rhombohedral Ca2BiNbO6 (R-3) by PBEsol → minimum optical phonon frequency ω_min at the Γ point (imaginary modes negative) 73.29 cm-1, direction-averaged optical dielectric constant 5.958, directionally averaged long-wavelength refractive index 2.441, n_e − n_o -0.015
hexagonal SnFe3Ge2 (P6/mmm), -1.5% uniaxial strain parallel to [11-20] by HSE06 → net spin moment 1.3 μ_B/atom
Hf2TiTe3H6 (Cm) by HISS+SOC → cell volume per atom 13 Å^3/atom
tetragonal ordered In0.8Al0.2As (I-4) by MACE-MPA-0 (machine-learned potential) → compression modulus 57 GPa
MgZnMo2N4 (P-3m1) by PBEsol → calculated VBM–CBM gap 0.6 eV
tetragonal FeInAl2 (I4/mmm) by HSE06 (remark: doubtful) → compression modulus 87 GPa
zinc-blende BeS, (111) plane strained biaxially by -2% by HSE06 → calculated min. direct gap 6.481 eV
Zr3HfAl8 (P3m1) by r2SCAN+SOC → formation energy -0.6 eV atom⁻¹
MgCdZnS3 (R3m) by HSE06 → calculated min. direct gap 2.888 eV
orthorhombic ScInGaAl (Pmmm) by HSE06 → cell volume per atom 19 Å^3/atom
Sc2GaN3 (Immm), +2.4% biaxial strain in the (001) plane, other dimensions held by HSE06 → calculated VBM–CBM gap 2.0 eV
orthorhombic Hf3BN2 (Immm), (001) plane strained biaxially by -2.25% by PBEsol → minimum optical phonon frequency ω_min at the Γ point (imaginary modes negative) 132.8 cm-1